compound  space group  case  method  remark  result  observed
Ag$_2$CdSiTe$_3$Se  P1  (100)-oriented surface  DFT (r2SCAN)  -  surface energy 0.26 J/m²  -
spinel nickel orthogermanate  -  (100)-oriented surface  DFT (r2SCAN)  with the H2O split  adsorption energy of H2O on a metal or metalloid ion -1.83 eV  -
Pd$_4$AgAl  C2/m  (001)-oriented surface  RPA, on RPBE's structures  -  adsorption energy of H in the RPA -0.32 eV; adsorption energy of CO in the RPA -1.07 eV; adsorption energy of H less that of CO in the RPA 0.76 eV  -
SrBrCl  Pnma  -  DFT (r2SCAN)  -  bulk modulus 38 GPa  -
KGe$_3$AsP$_2$  Pnma  -  r²SCAN+rVV10  -  magnetic moment 0.00 μB per atom  -
orthorhombic PtSi  Pnma  -  r²SCAN+rVV10  -  density 12.39 g/cm³; energy above competing phases -38 meV/atom; cohesive energy 6.15 eV/atom; states at Fermi level 0.22 per eV per atom  density 12.4 g/cm³ (300 K)
CsCl-type CaPd  Pm-3m  (221)-oriented surface  r²SCAN+rVV10  -  work function 3.08 eV  -
LaCuI  C2/m  -  r²SCAN+rVV10  -  formation energy -0.92 eV per atom  -
BaPtGa  P2$_1$3  -  DFT (r2SCAN)  -  volume 27.1 Å³ per atom  -
Nowotny phase Nb$_5$Si$_3$N  -  -  DFT (r2SCAN)  -  density 7.14 g/cm³; energy above competing phases 3 meV/atom; cohesive energy 6.52 eV/atom; states at Fermi level 0.35 per eV per atom  -
Ta$_6$Fe$_7$ mu phase  -  -  DFT (r2SCAN)  -  magnetic moment 0.00 μB per atom  -
Ag$_2$InGaTe$_2$Se$_2$  C2  -  r²SCAN+rVV10  -  energy of the cheapest swap of two unlike atoms 0.03 eV  -
AgMgGaSe$_3$  P2$_1$  elements: metals  hybrid DFT (HSE06)  -  energy of the cheapest swap of two unlike atoms 0.32 eV  -
MgSc$_2$S$_4$ (magnesium scandium sulfide)  Fd-3m  (100)-oriented surface  DFT (r2SCAN)  may be polar  surface energy 0.89 J/m²  -
Rh$_4$C  R-3m  (0001)-oriented surface  DFT (r2SCAN)  -  surface energy 1.51 J/m²  -
Zn2Mo3O8  P63mc  (10-13) surface  r²SCAN+U  may be polar  surface energy 1.30 J/m²  -
V$_8$GaC$_4$  P-3m1  -  DFT (r2SCAN)  -  volume 11.1 Å³ per atom  -
rhombohedral elemental antimony  -  -  r²SCAN+D4  -  density 6.54 g/cm³; states at Fermi level 0.07 per eV per atom  density 6.691 g/cm³ (trigonal, single crystal, 298 K)
Zr6O11  Pmm2  interstitial F  the study of a defect (r²SCAN, against HSE06's band edges)  -  defect's formation energy in mid-gap, under the growth that favours it -1.04 eV; interstitial's formation energy in mid-gap, from its element -6.00 eV  -
Rb$_8$Na$_{15}$AgSb$_8$Se$_{32}$  I-4  -  r²SCAN, without spin-orbit coupling, over all directions  -  electron effective mass 0.85 electron masses  -
CuIn$_5$Se$_4$S$_4$  F-43m  (100)-oriented surface  DFT (r2SCAN)  -  surface energy 0.37 J/m²  -
(SF$_6$)$_7$(PF$_6$)  Im-3m  -  rev-vdW-DF2  -  density 2.40 g/cm³; energy above competing phases 18 meV/atom; states at Fermi level 0.33 per eV per atom  -
Ta$_4$N$_5$  I4/m  -  DFT-PBEsol  -  magnetic moment 0.00 μB per atom  -
Sc$_5$AsSe$_4$  Immm  (010)-oriented surface  DFT (r2SCAN)  -  adsorption energy of whole H2 in r2SCAN -0.16 eV  -
pyrochlore yttrium dititanate  -  -  DFT (r2SCAN)  -  density 4.98 g/cm³; energy above competing phases 9 meV/atom; cohesive energy 7.05 eV/atom  density 5030 kg/m³
BiIn$_4$Te$_3$  I4/mmm  -  r²SCAN+rVV10  -  elongation of the equilibrium shape 1; flatness of the equilibrium shape 1.039; mean surface energy of the equilibrium shape 0.45 J/m²; formation energy of a 5 nm particle -0.204 eV per atom; sphericity of the equilibrium shape 0.92  -
Ba2SnS4  P21/c  -  DFT (r2SCAN)  -  density 4.21 g/cm³; energy above competing phases -7 meV/atom; cohesive energy 4.42 eV/atom  density 4.09 g/cm³ (α, monoclinic, directly measured density)
MgGa$_2$Te$_2$Se$_2$  C2  -  HSEsol  -  formation energy -0.74 eV per atom  -
ScPd3Au2  Cmmm  (151) surface  DFT (r2SCAN)  -  work function 4.56 eV  -
alpha-quartz silicon dioxide  P3$_2$21  -  DFT (r2SCAN)  -  density 2.63 g/cm³; cohesive energy 6.47 eV/atom  density 2.65 g/cm³ (α-quartz (low quartz)), cohesive energy 1851 kJ/mol (quartz, 0 K)
LaLuIr4  F-43m  -  DFT (r2SCAN)  -  calculated band gap 0.00 eV  -
BeGeN$_2$  Pna2$_1$  -  r²SCAN+rVV10  -  shear modulus 158 GPa; Young's modulus 379 GPa  -